Calculated properties

Q: What does DFT-PBEsol give for ordered Ag5Te2Se0.5S0.5 (C2)?
A: The energy of formation is 0.03 eV per atom.